Calculated properties

At the HSE06 level, Ca3VBr8 [R-3m] shows a computed minimum direct band gap of 4.17 eV.
At the r2SCAN+rVV10 level, C14H40N12O12Pt2 [P-1] shows a convex hull distance ΔE_hull of 324 meV per atom, a cohesive energy of 4.11 eV per atom, a D_calc of 2.41 g/cm³ and a ΔHf (incl. SOC) of -0.295 eV per atom.
According to r²SCAN, zinc monoarsenide [P-1] has a Zn 3d orbital occupancy per atom of 10, an occupied Zn 3d band center relative to the Fermi level of -7.61 eV, an As 4s orbital occupancy per atom of 1.8, an occupied As 4s band center relative to the Fermi level of -11.35 eV, an As 4p orbital occupancy per atom of 4.2 and an occupied As 4p band center relative to the Fermi level of -3.40 eV.
According to r²SCAN, Co4Ga3Ge [P4/mmm] has an absorptive part of the interband relative permittivity at 3 eV of 9.4 and an absorptive part of the interband relative permittivity at 5 eV of 12.